{"compound": "HfTi3Mn3Ir", "space_group": "Pmmm, orthorhombic", "method": "DFT (PBEsol)", "compression modulus [GPa]": 201}
{"compound": "Zr8MoWGe6", "space_group": "I-42m", "method": "PET-OMat-S (machine-learned potential)", "compression modulus [GPa]": 138}
{"compound": "RhNi3", "space_group": "Pmmn", "method": "PET-OMat-S (machine-learned potential)", "compression modulus [GPa]": 208}
{"compound": "Hf2VN2", "space_group": "C2/m", "method": "DFT (PBEsol)", "compression modulus [GPa]": 231}
{"compound": "WPt4Cu3", "space_group": "I4/mmm, tetragonal", "method": "EAM (force field)", "compression modulus [GPa]": 206}
{"compound": "Sc3Au2Ga4", "space_group": "C2/m, monoclinic", "method": "DFT (PBEsol)", "compression modulus [GPa]": 102}
{"compound": "Co2NiAg", "space_group": "I4/mmm, tetragonal", "method": "PET-OMat-S (machine-learned potential)", "compression modulus [GPa]": 160}
{"compound": "SiGeS4", "space_group": "P21, monoclinic", "method": "DFT-LDA", "compression modulus [GPa]": 21}
{"compound": "SnGeC3Si7", "space_group": "Cm", "method": "PET-OMat-S (machine-learned potential)", "compression modulus [GPa]": 107}
{"compound": "Sr3Au2In7", "space_group": "C2/m, monoclinic", "method": "DFT (PBEsol)", "compression modulus [GPa]": 50}
{"compound": "MgGa2", "space_group": "I4/mmm, tetragonal", "method": "GAM", "compression modulus [GPa]": 50}
{"compound": "Ni7Zn3", "space_group": "C2/m", "method": "SevenNet-0 (machine-learned potential)", "compression modulus [GPa]": 191}
{"compound": "BiSb7", "space_group": "R3m", "method": "DFT (PBEsol)", "compression modulus [GPa]": 43}
{"compound": "Zr2GaN", "space_group": "R3m, rhombohedral", "method": "SevenNet-l3i5 (machine-learned potential)", "compression modulus [GPa]": 157}
{"compound": "CoPt3Ni2", "space_group": "Cmmm, orthorhombic", "method": "PET-OMat-S (machine-learned potential)", "compression modulus [GPa]": 195}
{"compound": "K2TaNbO6", "space_group": "Fm-3m, cubic", "method": "r2SCAN meta-GGA", "compression modulus [GPa]": 202}